{"formula": "FeBSi", "sg": "C2/m", "xc": "MACE-MPA-0 (machine-learned potential)", "G_Hill [GPa]": 81.40, "isotropic Young's modulus in the Voigt–Reuss–Hill (VRH) scheme [GPa]": 203.5, "Poisson's ratio νH in the Hill approximation": 0.250, "polycrystalline longitudinal sound velocity [km s⁻¹]": 6.762, "vt (polycrystal) [km s⁻¹]": 3.906, "Debye temperature derived from elastic moduli [K]": 602.7}
{"formula": "Sc₂AsSbO₈", "sg": "Cmmm", "xc": "SevenNet-0 (machine-learned potential)", "G_Hill [GPa]": 91.42, "isotropic Young's modulus in the Voigt–Reuss–Hill (VRH) scheme [GPa]": 233.3, "Poisson's ratio νH in the Hill approximation": 0.276, "polycrystalline longitudinal sound velocity [km s⁻¹]": 7.718, "vt (polycrystal) [km s⁻¹]": 4.293, "Debye temperature derived from elastic moduli [K]": 629.4}
{"formula": "Mg₃ZnN₂O", "sg": "P4/mmm", "xc": "PBEsol", "G_Hill [GPa]": 68.80, "isotropic Young's modulus in the Voigt–Reuss–Hill (VRH) scheme [GPa]": 174.5, "C11 [GPa]": 263.8, "C12 [GPa]": 22.63, "C13 [GPa]": 62.73}
{"formula": "Li₄Pb₂S₅O", "sg": "Cm", "xc": "PBEsol", "G_Hill [GPa]": 9.20, "isotropic Young's modulus in the Voigt–Reuss–Hill (VRH) scheme [GPa]": 25.40, "Poisson's ratio νH in the Hill approximation": 0.380, "polycrystalline longitudinal sound velocity [km s⁻¹]": 3.351, "vt (polycrystal) [km s⁻¹]": 1.475}
{"formula": "CdHg₃Zn₃Te₇", "sg": "R3m", "xc": "Stillinger-Weber (force field)", "G_Hill [GPa]": 17.72, "isotropic Young's modulus in the Voigt–Reuss–Hill (VRH) scheme [GPa]": 47.30, "C11 [GPa]": 77.95, "C12 [GPa]": 37.19, "C13 [GPa]": 32.13, "C33 [GPa]": 70.47}
{"formula": "Ir₂NbVO₈", "sg": "Pmmm", "xc": "PET-OMat-S (machine-learned potential)", "G_Hill [GPa]": 84.77, "isotropic Young's modulus in the Voigt–Reuss–Hill (VRH) scheme [GPa]": 226.2, "Poisson's ratio νH in the Hill approximation": 0.334, "polycrystalline longitudinal sound velocity [km s⁻¹]": 6.481, "vt (polycrystal) [km s⁻¹]": 3.235, "Debye temperature derived from elastic moduli [K]": 482.8}
{"formula": "Cs₂N₃Cl", "sg": "P4/mbm", "xc": "PBEsol", "G_Hill [GPa]": 8.55, "isotropic Young's modulus in the Voigt–Reuss–Hill (VRH) scheme [GPa]": 22.06, "C11 [GPa]": 28.36, "C12 [GPa]": 13.51, "C13 [GPa]": 10.04}
{"formula": "BaBi₂ZrO₆", "sg": "R3", "xc": "MACE-MPA-0+D3(BJ) (machine-learned potential)", "G_Hill [GPa]": 16.91, "isotropic Young's modulus in the Voigt–Reuss–Hill (VRH) scheme [GPa]": 47.94, "C11 [GPa]": 142.1, "C12 [GPa]": 121.4, "C13 [GPa]": 67.06, "C33 [GPa]": 111.0}